Simulation summary

Formula  Space group  System  Method  Lattice thermal conductivity [W/(m K)]  Isotopically pure lattice thermal conductivity [W/(m K)]  Lattice thermal conductivity in 100 nm grains [W/(m K)]  Lattice thermal diffusivity [mm²/s]  Isochoric heat capacity [MJ/(m³ K)]  Heat capacity weighted anharmonic linewidth percent of frequency
ZrFeIrAl  F-43m  at 600 K  DFT-r2SCAN  7.5  7.6  5.4  2.7  2.74  0.97